Sn3SiGe4 (#156) | PET-OMat-S (machine-learned potential) | volume 28.0 Å³ per atom
Li3Cl2I(100) surface (#139), 11.6 Å film | LAK | electron affinity 1.66 eV
HfTi5Cr2N8 (#139) | vdW-DF2 (remark: not the ground state) | computed band gap 0.00 eV
ThSi2 (I41/amd), La substituting for Th, 25% La | DFT (LDA) | density of states within about 0.4 eV of the Fermi level 0.658 states/eV per atom